[HSE06] Hf2Zr3C5 [C2/m], oxygen dopant on a carbon site (next to 4 Hf and 2 Zr), substitution level 1/15: energy of substitution = -4.45 eV
[PET-MAD-S 1.6 (machine-learned potential)] Ti2AlC [R3m], vanadium dopant on a titanium site (site 1 of 2), substitution level 1/14: energy of substitution = 0.39 eV
[vdW-DF2] MgCr2Te4 [I4_1/amd], zinc dopant on a chromium site, substitution level 1/8 (remark: doubtful: it includes the strain energy of another functional's geometry): energy of substitution = 0.44 eV
[r2SCAN+SOC] SrRh6As4 [P-6m2], antimony dopant on an arsenic site (9-fold site), substitution level 1/12 (remark: doubtful: it includes the strain energy of another functional's geometry): energy of substitution = 0.38 eV
[PBEsol] In2Ga2P3Sb [Pm], Se substituting for Sb, 1 in 4 (remark: doubtful): energy of substitution = -1.28 eV
[LDA] Ta2V3Mo [R-3m], Nb substituting for V, 1 in 12 (remark: doubtful: it includes the strain energy of another functional's geometry): energy of substitution = 0.63 eV
[PBEsol] Ti6VRh5 [C2/m], gold dopant on a rhodium site (next to 4 Rh, 8 Ti and 2 V), substitution level 1/15: energy of substitution = 1.31 eV
[LDA] brownmillerite-type dicalcium aluminate, palladium dopant on a calcium site, substitution level 1/8 (remark: doubtful: it includes the strain energy of another functional's geometry): energy of substitution = 7.83 eV
[PET-OMat-S (machine-learned potential)] NbRu2RhAl2 [P4mm], gold dopant on a ruthenium site (8-fold site), substitution level 1/8: energy of substitution = 0.62 eV
[r²SCAN] Cu2HgGeS2Se2 [C2], iodine dopant on a selenium site, substitution level 1/8: energy of substitution = 1.10 eV
[vdW-DF-C09] Ni3Sn-type Ni3In, palladium dopant on a nickel site, substitution level 1/18 (remark: doubtful: it includes the strain energy of another functional's geometry): energy of substitution = -0.29 eV
[PBEsol] La3InO6 [Cmc2_1], sulfur dopant on an oxygen site (site 4 of 4), substitution level 1/24: energy of substitution = 2.50 eV
[PBEsol] SrTcO3 [C2/m], indium dopant on a technetium site, substitution level 1/6: energy of substitution = 2.63 eV
[HSE06] V6Cr7 [R-3m], zirconium dopant on a vanadium site (15-fold site), substitution level 1/24: energy of substitution = 0.65 eV
[PET-OMAD-S (machine-learned potential)] BaAuZn2Si [I4mm], Cd substituting for Zn, 1 in 10: energy of substitution = 0.12 eV
[PBEsol] Fe3O4 (ferroferric oxide) [Amm2], rhenium dopant on an iron site (site 1 of 2), substitution level 1/18 (remark: doubtful: it relaxed to a cell whose proportions differ from the given one's by over 8%): energy of substitution = 1.23 eV